formula & system & theory & remark & result \\
\hline
bare α-Al$_{2}$O$_{3}$ (0001) substrate & surface Al atom (bonded to 3 O, and to F of the adsorbate; 0.3 Å above the adsorbate-free surface's top heavy atom; one of 2 alike) beside the adsorbed product of the step MoF6 → MoF5* + F*, adsorbate coverage of 0.73 per nm² & r2SCAN ΔSCF on r2SCAN+rVV10 geometries & its lab check passed, but had no case like this; its calibration, in a metal, may not carry over; the product may have lower forms & aluminum 2p3/2 ionisation energy referred to the adsorbate-free surface's vacuum level after calibration against a single measured line 79.12 eV \\
bare RuAl(110) & surface Al atom (bonded to 6 Ru and 3 Al, and to F of the adsorbate; level with the adsorbate-free surface's top heavy atom; one of 3 alike) beside reacted SF4 (split into FS (on Ru), F (on Al) and 2 × F (on Al and Ru)), coverage 1.00 per nm² & PBEsol ΔSCF on r2SCAN+rVV10 geometries & its lab check passed, but had no case like this; its calibration, in a metal, may not carry over; other products may be lower & Fermi-referenced Al 2p3/2 XPS binding energy calibrated to a single measured peak 72.58 eV \\
AlN(0001) with 3/4 ML of F (1 ML = one per top-layer Al atom) & surface Al atom (bonded to 3 N, and to Cl of the adsorbate; 1.7 Å below the adsorbate-free surface's top heavy atom; one of 2 alike) beside intact adsorbed HfCl4, adsorbate coverage of 1.00 per nm² & r2SCAN ΔSCF on r2SCAN+rVV10 geometries & its lab check passed, but had no case like this; the slab has an unscreened polarization field; the slab's own field lowers the top's lines by roughly 0.55 eV against the substrate's; its calibration, in a metal, may not carry over; a bond of the surface opens & aluminum 2p3/2 ionisation energy referred to the adsorbate-free surface's vacuum level after calibration against a single measured line 80.36 eV \\
clean NiAl(110) slab & surface Al atom (bonded to 6 Ni and 4 Al, and to Cl of the adsorbate; 0.1 Å above the adsorbate-free surface's top heavy atom; one of 2 alike) beside reacted SiCl4 (split into Cl3Si (on Al and Ni) and Cl (on Al and Ni)), adsorbate coverage of 1.08 per nm² & r2SCAN ΔSCF on r2SCAN+rVV10 geometries & its lab check passed, but had no case like this; its calibration, in a metal, may not carry over; other products may be lower & Fermi-referenced Al 2p3/2 XPS binding energy calibrated to a single measured peak 72.82 eV \\